At the DFT (r2SCAN) level, LaN2 (C2/c) shows a heat of formation of -1.05 eV/atom.

According to r²SCAN0, trigonal potassium hafnium fluoride (P$\bar{3}$m1) has a high-frequency dielectric constant of 2.00, a lowest optical phonon frequency ω$_{opt}$(Γ) of -56 1/cm and a highest phonon frequency at Γ with the non-analytical term correction of 612 1/cm.